First-principles data

Sr7Ru4O19 (C2/m, No. 12), (001) face, Sr-terminated, with O beneath by DFT (r2SCAN) → work function 3.27 eV
W3P (I-42m, No. 121), (101) face, terminated by a half-occupied layer of P, with W beneath by DFT (r2SCAN) → work function 4.51 eV
Rb3Au7 (Cmmm, No. 65), (110) face, RbAu-terminated, with Rb beneath by DFT (r2SCAN) → work function 2.66 eV
Ba2In (Pnma, No. 62), (001) face, Ba-terminated, with In beneath by DFT (r2SCAN) → work function 2.21 eV